Q: What does HSE06-D3(BJ)//r2SCAN+rVV10 give for the reaction B2H6 → B2H6* (in which its B-H bond parts) on a-Si₃N₄ surface bearing 4.3 NH₂ groups and 4.3 NH groups per nm² (A = 1.16 nm² per cell) (remark: r2SCAN+rVV10 missed its lab check on barriers; its edge-sharing tetrahedra may be unusually reactive; one patch of a glass that a learned potential made; the slab has a lower form)?
A: The energy barrier with respect to the adsorbed state is 0.12 eV and the E_TS − E(separated reactants) is -0.33 eV.

Task: estimate the r2SCAN + dilute-defect thermodynamics with r2SCAN vibrations result for Sc vacancy in Al2Sc (space group Fd-3m) (remark: this method missed its lab check on diffusion in compounds).
Answer: lg c_d at thermal equilibrium, 400 °C, stoichiometric material, c_d per lattice site -14.5, lg c_d at thermal equilibrium, 400 °C, +0.2 at.% Al off stoichiometry, c_d per lattice site -9.1 and lg c_d at thermal equilibrium, 400 °C, +0.2 at.% Sc off stoichiometry, c_d per lattice site -20.0

Q: What does r2SCAN give for an O atom (bonded to 1 In and 2 Ga; 3.07 Å from the defect) at an O vacancy (charge +2; the missing O was bonded to 2 In and 1 Ga; nearest metals In at 2.3 Å, In at 2.5 Å, Ga at 3.0 Å, In at 3.2 Å and Ga at 3.4 Å) in am-InGaZnO₄ (remark: not checked against measurements; a learned potential made the glass; without the cell's charged background, about 0.2 eV higher per unit of positive charge; with the core hole its sign may differ)?
A: The O 1s XPS binding energy shift (initial-state approximation) referenced to the mean of all O sites in the defect-free film is 0.36 eV and the initial-state O 1s core-level binding energy shift relative to the same atom in the defect-free structure is 0.18 eV.

Q: What does optB88-vdW//rev-vdW-DF2 give for CH₃CHC* dissociation to CH₂CHC* + H* at the (0001) surface of ruthenium (remark: not checked against measurements)?
A: The reaction energy with each species adsorbed separately is -0.03 eV.

Q: What does optB88-vdW//rev-vdW-DF2 give for CH₃Cl* dissociation to CH₃* + Cl* at the (111) surface of rhodium (remark: not checked against measurements)?
A: The reaction energy with each species adsorbed separately is -1.09 eV.

Q: What does B3LYP-D4/C-PCM give for the first transition state in the aqueous cleavage of the B-O bond of B(OH)2-OSi(OH)3 (a cluster model of borosilicate glass) by H2F3⁻ (3 further explicit waters, etchant at 1 mol/L, associative path; at this point: B-F forms and H transfer)?
A: The B-O bond distance (bond to the leaving group) is 1.393 Å, the unsigned wavenumber of the imaginary mode is 337 1/cm, the B···F distance for the bond being formed is 1.960 Å and the forming bond–leaving group bond angle is 100 deg.

Task: estimate the PBEsol ΔSCF on r2SCAN+rVV10 geometries result for a Cl atom (in Cl3GaHHfO2; bonded to Hf; one of 3 alike) of the adsorbed product of the step Ga-O-H* + HfCl4 → Ga-O-HfCl3* + HCl (earlier: GaMe3 binds at O-H and loses Me as CH4, then H2O replaces the grafted group's Me with OH, releasing CH4 (twice)) on α-cristobalite SiO₂(101) slab with single (Q3) silanols at a coverage of 4.9 nm⁻² (at a coverage of 0.61/nm²) (remark: not checked against measurements; the product may have lower forms).
Answer: ΔBE(Cl 2p3/2) vs. Cl bonded to Hf in HfCl₄(g) -1.81 eV

Q: What does transition-state theory on ωB97M(2)//PBE0-D3(BJ) with Lindemann falloff give for the gas-phase reaction CH3NHCH2CH2N(CH3)CH3 → CH3NHCHCH2 + HN(CH3)2 (remark: the same calculation in ωB97M-V missed its lab check on main-group rates)?
A: The base-10 logarithm of the reaction rate constant in s⁻¹ at 300 °C in N₂ at 100 Pa is -11.0.

Q: What does r2SCAN on HSE06 geometries give for the (Ge_Si + Zn_Si) complex in diamond cubic Si (charge -1, spin 1/2, about Cs symmetry, nucleus: Si with 4 Si at 2.35 to 2.36 Å, 3.81 Å from the atom with the most spin) (remark: sensitive to the k-mesh)?
A: The atomic spin population (Voronoi partitioning) is 0.032 electrons.

Q: What does HSE06-D3(BJ)//r2SCAN+rVV10 give for the reaction [C6H5N]H* + Hf(OtBu)4 → [C6H5N]Hf(OtBu)3* + tBuOH (Hf(OtBu)4 = tetrakis(tert-butoxo)hafnium) at a full inhibitor layer of aniline (bound by aniline + OH* → C6H6N* + H2O; 4.2 per nm²) on a-HfO₂ (6.7 OH/nm²) (A = 1.19 nm² per cell) (remark: not checked against measurements; one patch of a glass that a learned potential made)?
A: The overall reaction energy, separated reactants to separated products is 2.30 eV.

Task: estimate the RPBE on r2SCAN geometries result for an extra V atom in amorphous W2N (relaxed from the largest voids, mean over sites) (remark: not checked against measurements; a learned potential made the glass; the glass settled further at some sites).
Answer: solution energy relative to bulk V -0.67 eV

Task: estimate the HSE06 result for N on O's site in amorphous In-Zn oxide (In:Zn = 2:1) (at an O site originally bonded to Zn at 2.09 Å, In at 2.15 Å, In at 2.17 Å, In at 2.21 Å, Fermi level at the conduction band minimum, against ½N2 and ½O2) (remark: a learned potential made the glass; not checked against measurements, and a related check on crystals missed; one site in one model).
Answer: charged-state formation energy (q = +1) 4.68 eV and charged-state formation energy (q = -1) 4.28 eV

Q: What does HSE06 on r2SCAN geometries give for an In atom (neighbours O at 2.07, 2.10, 2.13, 2.14 and 2.36 Å; nearest metal Ga at 3.13 Å; 4.28 Å from the defect) at an O vacancy (charge +1; the missing O was bonded to 1 In, 1 Ga and 2 Zn; nearest metals Zn at 1.8 Å, In at 2.0 Å, Zn at 2.3 Å, Ga at 2.5 Å and Zn at 3.2 Å) in non-crystalline In–Ga–Zn oxide with [In]:[Ga]:[Zn] = 1:1:2 (remark: not checked against measurements; a learned potential made the glass; it may ionize in a larger cell; this method's Ga and In couplings were 30 to 70% too small in two measured radicals; the isotropic part lacks core polarization; this form is never the stable one in HSE06)?
A: The isotropic ¹¹⁵In HFCC is 81.4 MHz, the principal hyperfine parameter A_ii of ¹¹⁵In (smallest in magnitude) is 80.1 MHz, the principal ¹¹⁵In hyperfine coupling constant of intermediate magnitude is 80.6 MHz and the ¹¹⁵In hyperfine interaction along the principal axis of strongest coupling is 83.5 MHz.

Task: estimate the r2SCAN result for Zn on Ga's site in wurtzite GaN (space group P63mc) (charge -1).
Answer: radial distance R of the 3 nearest N atoms from Zn 2.02 Å, k_stretch(Zn–N) for the 3 nearest N atoms 5.3 eV/Å², interatomic distance r(Zn–N) to the 4th closest N atom 2.02 Å and Zn–N stretching force constant for the 4th nearest N atom 4.9 eV/Å²

Q: What does harmonic transition-state theory on optB88-vdW//rev-vdW-DF2 give for H₂_ads → 2 H_ads on MoSi₂(112) (tetragonal, Si-terminated, H precoverage 9.7 nm⁻²) (in-plane cell area 1.24 nm²) (remark: the same calculation in rev-vdW-DF2 missed its lab check on clean surfaces' barriers; the surface itself rearranges; the barrier may be too high, as the path starts above the reactants' lowest state; the layer rearranges into a higher form than its reference, and a lower one may exist; DFT didn't follow the whole path)?
A: The log₁₀(k_−1/s⁻¹), reverse step, per site with θ = 1 for each reacting adsorbate, T = 300 °C is 2.6.

Q: What does DD-r2SCAN give for B on Mg's site next to B on Mg's site in MgO (space group Fm-3m) (in its lowest form at each charge) (remark: the supercell may bias an open shell's anisotropy; not checked against measurements)?
A: The lowest principal value of the defect elastic dipole, q = -1, Fermi energy at the valence-band maximum (expansion positive) is -4.0 eV, the intermediate principal component of the defect elastic dipole in charge state -1, Fermi energy at the valence-band maximum, positive for a defect that expands the host is 14.2 eV and the largest principal value of the elastic dipole tensor in charge state -1 with the Fermi level at the VBM (positive for lattice expansion) is 25.8 eV.

Q: What does ωB97M-V//PBE0-D3(BJ) give for the gas-phase reaction GeMeF3 → GeF3 + Me?
A: The bond dissociation enthalpy (BDE) at 298 K is 357.8 kJ/mol, the ΔG (298 K, 1 bar) is 310 kJ/mol, the ΔG (500 K, 1 bar) is 277 kJ/mol and the ΔG (700 K, 1 bar) is 244 kJ/mol.

Task: estimate the HSE06 result for Mo on Al's site in GaAl7N8 (space group Cm) (an ordered alloy, on the 4b site with 4 N neighbours at a mean 1.89 Å, with the pure elements as reservoirs) (remark: a hybrid suits this metal reservoir poorly; not checked against measurements).
Answer: midgap formation energy 4.46 eV, energetically most favorable charge state, Fermi level halfway between VBM and CBM 1 e, ΔE_f(q = +3) with the Fermi energy at the VBM -0.71 eV, ΔE_f(q = +2) with the Fermi energy at the VBM 0.26 eV, ΔE_f(q = +1) with the Fermi energy at the VBM 1.84 eV and ΔE_f(q = 0) with the Fermi energy at the VBM 5.53 eV

Task: estimate the r2SCAN-D4//ωB97X-D3(BJ) (ωB97X-V for some structures) result for the gas-phase oxidative addition Ru(cymene) + NH3 → RuH(cymene)(NH2) (cymene: p-cymene) (remark: the same calculation in ωB97M-V missed its lab check on activation energies).
Answer: activation enthalpy ΔH‡ at 298 K for the triplet pathway from isolated reactants -30.7 kJ/mol

Q: What does scalar-relativistic r2SCAN give for a pair of neutral N and Au atoms in vacuum (most stable electronic state found within the spin-unrestricted approach)?
A: The net number of unpaired spins at a separation of 1.1 Å is 2, the net number of unpaired spins at a separation of 1.2 Å is 2, the net number of unpaired spins at a separation of 1.3 Å is 2, the net number of unpaired spins at a separation of 1.4 Å is 2, the net number of unpaired spins at a separation of 1.5 Å is 2 and the net number of unpaired spins at a separation of 1.6 Å is 2.

Q: What does rev-vdW-DF2//r2SCAN+rVV10 give for the removal of one surface atom as Mo(g) on N adsorbed on clean Mo(100), coverage 5.1 nm⁻² (surface area of 0.79 nm² per cell) (remark: not checked against measurements; an upper bound; r2SCAN+rVV10's magnetism here may be an artefact)?
A: The energy required for removal at the least strongly held site found, any ligands being taken from the surface is 7.97 eV.

Q: What does scalar-relativistic ωB97M-V give for a pair of neutral Sn and I atoms in vacuum (lowest electronic state found, head-on collision, vs. center-of-mass energy) (remark: not checked against measurements)?
A: The closest-approach distance at 1 eV is 2.095 Å, the closest-approach distance at 3 eV is 2.007 Å, the closest-approach distance at 10 eV is 1.821 Å, the closest-approach distance at 30 eV is 1.574 Å, the closest-approach distance at 100 eV is 1.267 Å and the closest-approach distance at 300 eV is 1.007 Å.

Task: estimate the rev-vdW-DF2 result for the S_Ni defect 0.7 Å beneath the Si-terminated (111) surface of NiSi₂ (structural relaxation displaces sulfur from the site) (remark: this method missed its lab check on pure metals).
Answer: energy of substituting sulfur from gaseous H₂S less H₂ for nickel, with the removed atom going to ferromagnetic solid nickel 0.72 eV and segregation energy E_seg with respect to the same type of site at a depth of 3.8 Å (negative if this site is favoured) -2.92 eV

Task: estimate the HSE06 result for the point defect Hf_Mo in 2H-MoSe₂ (space group No. 194).
Answer: lowest stable charge state -2 e